Computed values

tetragonal W$_{2}$Mo$_{5}$ (I4/mmm) / PET-MAD-S 1.6 (machine-learned potential) / min. optical phonon freq. at Γ (imag. as negative) 77.47 1/cm
hexagonal Ti$_{6}$SnSb$_{2}$ (P$\bar{6}$2m) / DFT (PBEsol) / min. optical phonon freq. at Γ (imag. as negative) 79.57 1/cm
MgPtIn4 (I4/mcm) / DFT (PBEsol) / min. optical phonon freq. at Γ (imag. as negative) 58.40 1/cm
monoclinic La$_{8}$AuZn$_{2}$ (C2/m) / DFT (PBEsol) / min. optical phonon freq. at Γ (imag. as negative) 21.20 1/cm
monoclinic Y$_{5}$TiN$_{6}$ (C2/m) / PET-MAD-S 1.6 (machine-learned potential) / min. optical phonon freq. at Γ (imag. as negative) -95.81 1/cm
monoclinic Pb$_{4}$CdTe$_{5}$ (C2/m) / DFT (PBEsol) (remark: doubtful: it relaxed to a cell whose proportions differ from the given one's by over 8%) / min. optical phonon freq. at Γ (imag. as negative) 32.66 1/cm
monoclinic SrSnS$_{2}$ (P2$_{1}$/m) / PET-OMat-S (machine-learned potential) / min. optical phonon freq. at Γ (imag. as negative) 44.28 1/cm
Rb2MgFeH6 (P-3m1) / DFT (PBEsol) / min. optical phonon freq. at Γ (imag. as negative) 60.11 1/cm
tetragonal TaPd$_{2}$ (I4/mmm) / DFT (PBEsol) / min. optical phonon freq. at Γ (imag. as negative) 128.6 1/cm
tetragonal TaNi$_{2}$Al$_{5}$ (I4/mmm) / DFT (PBEsol) / min. optical phonon freq. at Γ (imag. as negative) 127.1 1/cm
orthorhombic Ta$_{6}$Mo$_{5}$Co (Immm) / DFT (PBEsol) / min. optical phonon freq. at Γ (imag. as negative) 108.0 1/cm
rhombohedral PtPd$_{2}$Ge$_{4}$ (R$\bar{3}$m) / DFT (PBEsol) / min. optical phonon freq. at Γ (imag. as negative) 36.07 1/cm
tetragonal CaCo$_{2}$Sn$_{2}$ (I4/mmm) / DFT (PBEsol) / min. optical phonon freq. at Γ (imag. as negative) 81.91 1/cm
tetragonal SrRhGa$_{3}$ (I4mm) / PET-MAD-S 1.6 (machine-learned potential) / min. optical phonon freq. at Γ (imag. as negative) 73.11 1/cm
tetragonal SmZn$_{2}$Al$_{2}$ (I4/mmm) / SevenNet-l3i5 (machine-learned potential) (remark: not the ground state) / min. optical phonon freq. at Γ (imag. as negative) 85.76 1/cm
trigonal RuIr$_{2}$Si$_{2}$ (P$\bar{3}$m1) / DFT (PBEsol) / min. optical phonon freq. at Γ (imag. as negative) 123.0 1/cm